DFT results

With DFT-LDA, we obtain for a (1 1 0)-oriented surface of fluorite-type CoSi2 (Fm-3m) (9.4 Å film) (remark: doubtful: it includes the strain energy of another functional's geometry) a specific surface energy of 2.10 J m-2.
With GGA-PBE, we obtain for a (0 0 1)-oriented surface of titanium nitride (TiN) (10.6 Å film) a specific surface energy of 1.24 J m-2.